DFT results

CHGNet 0.3.0 (machine-learned potential) predicts that the (100) face of In₂GaNSb₂ (I4̄m2) (slab thickness = 6.1 Å) (remark: doubtful: the cell's symmetry or starting geometry may have kept it from a lower structure) has a surface energy σ of 0.18 J m⁻².
GGA-PBE predicts that the (110) face of CoNiSi (F4̄3m) (slab thickness = 9.5 Å) has a surface energy σ of 1.65 J m⁻².